m-HfO2, La on the Hf site adjacent to a Cu interstitial defect (La_Hf–Cu_i), in its lowest form at each charge by HSE (remark: the supercell may bias an open shell's anisotropy; not checked against measurements) -> transition level above the valence band top at a hydrostatic volume change of -1.5% (+1/0) 2.618 eV, transition level above the valence band top at a hydrostatic volume change of +1.5% (+1/0) 2.700 eV, transition level above the valence band top at -2% biaxial strain in the (001) plane (+1/0) 2.639 eV, transition level above the valence band top at +2% biaxial strain in the (001) plane (+1/0) 2.662 eV, transition level above the valence band top at -1% strain under uniaxial stress along [100] (+1/0) 2.629 eV, transition level above the valence band top at +1% strain under uniaxial stress along [100] (+1/0) 2.703 eV
polar orthorhombic (Pca21) HfO2 with Sr on 3.12% of the cation sites and W on 3.12% of the cation sites, stress-free, one quasi-random Hf30SrWO64 cell by r²SCAN (remark: not checked against measurements) -> Hill bulk modulus 198 GPa, Hill shear modulus 108 GPa